Calculated properties

* cubic lead zirconium oxide (Pm-3m, #221): GGA-PBE modulus of rigidity (Hill average) 77.92 GPa, E_VRH 200.5 GPa, C11 294.6 GPa, C12 87.31 GPa, C44 64.29 GPa [experimental value: C11 = 212.3 GPa (cubic perovskite, single crystal, paraelectric phase, about 151 K above the antiferroelectric transition, Brillouin light scattering), C44 = 62.6 GPa (cubic perovskite, single crystal, paraelectric phase, close to the antiferroelectric transition temperature, Brillouin light scattering)]
* MnNi2Co (P3m1): PET-OMat-S (machine-learned potential) modulus of rigidity (Hill average) 88.88 GPa, E_VRH 221.6 GPa, C11 296.9 GPa, C12 114.1 GPa, C13 52.42 GPa, C33 287.1 GPa
* tetragonal ZrTi2N3 (I4/mmm, #139): PET-OMat-S (machine-learned potential) modulus of rigidity (Hill average) 140.0 GPa, E_VRH 354.4 GPa, C11 445.1 GPa, C12 193.8 GPa, C13 131.2 GPa, C33 469.3 GPa
* cubic GeS (germanium(II) sulfide) (Fm-3m, #225), lattice fixed to that of GeSe: r²SCAN modulus of rigidity (Hill average) 40.37 GPa, E_VRH 91.41 GPa, C11 107.9 GPa, C12 8.18 GPa, C44 35.04 GPa
* Cd3ZnS4 (P-43m): CHGNet 0.3.0 (machine-learned potential) modulus of rigidity (Hill average) 10.87 GPa, E_VRH 30.52 GPa, C11 63.33 GPa, C12 47.92 GPa, C44 13.68 GPa, ν_VRH 0.404
* tetragonal Rb2Zr2O5 (P4/mmm, #123): SevenNet-l3i5 (machine-learned potential) modulus of rigidity (Hill average) 36.39 GPa, E_VRH 95.78 GPa, C11 156.7 GPa, C12 129.3 GPa, C13 42.25 GPa, C33 102.4 GPa
* rhombohedral AgVTe2 (R-3m, #166): PET-OMat-S (machine-learned potential) (remark: not the ground state) modulus of rigidity (Hill average) 8.19 GPa, E_VRH 23.30 GPa, C11 57.25 GPa, C12 36.90 GPa, C13 51.89 GPa, C33 84.97 GPa
* trigonal B6As5N (P31m, #157): MACE-MPA-0+D3(BJ) (machine-learned potential) modulus of rigidity (Hill average) 83.61 GPa, E_VRH 211.5 GPa, C11 264.9 GPa, C12 104.5 GPa, C13 67.89 GPa, C33 342.3 GPa
* GaAs (gallium monoarsenide): LDA modulus of rigidity (Hill average) 45.86 GPa, E_VRH 113.8 GPa, relative energy vs. the wurtzite polymorph -12.83 meV atom⁻¹ [experimental value: shear modulus = 48.7 GPa, Young's modulus = 120.4 GPa (zincblende, isotropic polycrystal average)]
* ScInN2 (P3m1): PET-MAD-S 1.6 (machine-learned potential) modulus of rigidity (Hill average) 47.42 GPa, E_VRH 127.1 GPa, C11 220.8 GPa, C12 115.8 GPa, C13 105.9 GPa, C33 139.6 GPa
* LiY3Pd2Mg2 (R-3m): PET-OMat-S (machine-learned potential) modulus of rigidity (Hill average) 9.76 GPa, E_VRH 27.23 GPa, C11 62.05 GPa, C12 45.18 GPa, C13 43.90 GPa, C33 40.31 GPa
* cubic SrLaNi2S6 (Fm-3m, #225): PET-OMat-S (machine-learned potential) modulus of rigidity (Hill average) 11.82 GPa, E_VRH 33.86 GPa, C11 126.1 GPa, C12 62.24 GPa, C44 5.16 GPa, ν_VRH 0.432
* rhombohedral ordered AlP0.25As0.75 (R3m, #160): PET-OMAD-S (machine-learned potential) modulus of rigidity (Hill average) 37.40 GPa, E_VRH 95.43 GPa, C11 128.5 GPa, C12 46.31 GPa, C13 37.94 GPa, C33 137.2 GPa
* Cu2YGaS4 (I-4): SevenNet-l3i5 (machine-learned potential) modulus of rigidity (Hill average) 13.00 GPa, E_VRH 36.51 GPa, C11 72.79 GPa, C12 57.19 GPa, C13 58.24 GPa, C33 78.81 GPa
* tetragonal ordered CdSe0.5Te0.5 (P-4m2, #115): BLYP modulus of rigidity (Hill average) 13.58 GPa, E_VRH 36.09 GPa, total-energy difference E − E_P3m1 -7.94 meV atom⁻¹, ν_VRH 0.329, longitudinal sound velocity vl (polycrystalline) 3.225 km s⁻¹
* monoclinic ordered ZnSe0.4Te0.6 (Cm, #8): PET-OMAD-S (machine-learned potential) modulus of rigidity (Hill average) 24.73 GPa, E_VRH 64.23 GPa
* tetragonal WTeO6 (P4/mmm, #123): r²SCAN modulus of rigidity (Hill average) 142.7 GPa, E_VRH 356.3 GPa, ν_VRH 0.248, longitudinal sound velocity vl (polycrystalline) 8.242 km s⁻¹, polycrystalline transverse sound velocity 4.768 km s⁻¹
* TiWO5 (Pmn21): PET-MAD-S 1.6 (machine-learned potential) modulus of rigidity (Hill average) 52.08 GPa, E_VRH 139.2 GPa, ν_VRH 0.336, longitudinal sound velocity vl (polycrystalline) 6.109 km s⁻¹, polycrystalline transverse sound velocity 3.036 km s⁻¹, Debye temperature from elastic constants 430.4 K
* Cd3SeTe2 (P3m1): PET-OMAD-S (machine-learned potential) modulus of rigidity (Hill average) 14.16 GPa, E_VRH 38.32 GPa, C11 66.67 GPa, C12 33.69 GPa, C13 30.04 GPa, C33 70.56 GPa
* tetragonal Sr2HfPbO6 (P4/mmm, #123): GGA-PBE modulus of rigidity (Hill average) 75.52 GPa, E_VRH 191.1 GPa, C11 274.6 GPa, C12 67.23 GPa, C13 67.99 GPa, C33 265.9 GPa
* Al4Ga4P5As3 (Cm): PET-OMat-S (machine-learned potential) modulus of rigidity (Hill average) 44.30 GPa, E_VRH 110.4 GPa, ν_VRH 0.246, calculated Vickers hardness (empirical relation) 6.690 GPa, longitudinal sound velocity vl (polycrystalline) 6.010 km s⁻¹, polycrystalline transverse sound velocity 3.490 km s⁻¹
* tetragonal ordered Hf0.5Zr0.5N (P4/mmm, #123), lattice fixed to that of HfTiN2: MACE-MPA-0 (machine-learned potential) modulus of rigidity (Hill average) 175.2 GPa, E_VRH 464.2 GPa, C11 651.1 GPa, C12 412.1 GPa, C13 246.3 GPa, C33 857.3 GPa
* tetragonal NaLaZr2O6 (P4/mmm, #123): MACE-MPA-0 (machine-learned potential) modulus of rigidity (Hill average) 69.29 GPa, E_VRH 182.5 GPa, C11 295.8 GPa, C12 82.22 GPa, C13 105.7 GPa, C33 322.4 GPa
* face-centered cubic elemental ruthenium: CHGNet 0.3.0 (machine-learned potential) modulus of rigidity (Hill average) 43.85 GPa, E_VRH 125.1 GPa, C11 303.6 GPa, C12 273.8 GPa, C44 86.94 GPa, ν_VRH 0.426 [experimental value: Ru (P63/mmc): shear modulus = 172.7 GPa, Young's modulus = 412 GPa; Ru (hcp, P63/mmc): Poisson's ratio = 0.25 (298 K, annealed)]
* CdHgSe2 (P-4m2): Stillinger-Weber (force field) modulus of rigidity (Hill average) 24.59 GPa, E_VRH 63.81 GPa, C11 88.15 GPa, C12 29.78 GPa, C13 39.71 GPa, C33 78.24 GPa
* Fe2Ni (Cmcm): MEAM (force field) (remark: doubtful: it relaxed to a cell whose proportions differ from the given one's by over 8%) modulus of rigidity (Hill average) 48.42 GPa, E_VRH 132.8 GPa, maximum phonon frequency at Γ (simulation cell) 262.5 cm-1, ΔE relative to the I4/mmm configuration 15.28 meV atom⁻¹, ν_VRH 0.371, longitudinal sound velocity vl (polycrystalline) 5.408 km s⁻¹
* fcc elemental iron: GGA-PBE (remark: not the ground state; doubtful) modulus of rigidity (Hill average) 141.0 GPa, E_VRH 336.0 GPa, C11 306.1 GPa, C12 119.3 GPa, C44 185.8 GPa, ν_VRH 0.192 [experimental value: Young's modulus = 120 GPa (austenite (fcc), 1185 K, dynamic technique), C11 = 154 GPa (γ (fcc), single crystal, 1428 K, adiabatic, approximate), C12 = 122 GPa (fcc, 1428 K), C44 = 77 GPa (fcc, 1428 K); Fe (Im-3m): Poisson's ratio = 0.28 (welded); Fe (bcc, Im-3m): shear modulus = 81.6 GPa]
* orthorhombic YSc2In2N5 (Imm2, #44): LDA modulus of rigidity (Hill average) 119.3 GPa, E_VRH 298.4 GPa, ν_VRH 0.250, longitudinal sound velocity vl (polycrystalline) 7.374 km s⁻¹, polycrystalline transverse sound velocity 4.256 km s⁻¹
* rhombohedral InGaSe3 (R32, #155): MACE-MPA-0 (machine-learned potential) modulus of rigidity (Hill average) 6.65 GPa, E_VRH 19.21 GPa, C11 84.52 GPa, C12 67.04 GPa, C13 36.45 GPa, C33 83.96 GPa
* rhombohedral ScGaO3 (R32, #155): GGA-PBE modulus of rigidity (Hill average) 77.53 GPa, E_VRH 204.0 GPa, C11 315.5 GPa, C12 148.1 GPa, C13 116.5 GPa
* elpasolite Rb2NaCrF6: GGA-PBE modulus of rigidity (Hill average) 23.12 GPa, E_VRH 58.10 GPa, C11 70.26 GPa, C12 24.54 GPa, C44 23.29 GPa, maximum local spin moment 2.805 μB
* tetragonal ordered InP0.25Sb0.75 (P-4m2, #115): LDA modulus of rigidity (Hill average) 24.22 GPa, E_VRH 62.76 GPa, C11 88.39 GPa, C12 25.22 GPa, C13 40.08 GPa, C33 72.46 GPa